Computed values

Zr2V3Al [R-3m], Mo substituting for Zr, 25% Mo
functional: SCAN+rVV10
density of electronic states g(E) within roughly 0.4 eV on either side of the Fermi level: 1.246 states/eV per atom

CaHgSn [P63mc], (10-10) surface, 16.6 Å film
functional: DFT (r2SCAN)
avg. NN distance rNN: 2.979 Å
slab thickness between the outermost nuclei: 15.71 Å
shortest nearest-neighbor distance: 2.856 Å

Ni6In2SnSb [P-6m2], Co substituting for Ni (next to 2 In, 6 Ni and 3 Sb), 1 in 24
functional: vdW-DF-cx
remark: doubtful: it includes the strain energy of another functional's geometry
substitutional energy: 0.32 eV

Ba2AgO4 [I4/mmm], (001) surface, 19.3 Å film
functional: DFT (r2SCAN)
theoretical VBM–CBM gap: 0.00 eV